Calculated properties

## amorphous Hf73Al17Ti10 oxide
r2SCAN+rVV10 results
remark: a learned potential made the glass
density: 8.108 g/cm³
Young's modulus: 150 GPa
mean coordination of the cations: 6.05
mean bond length: 2.051 Å
formation energy: -3.60 eV/atom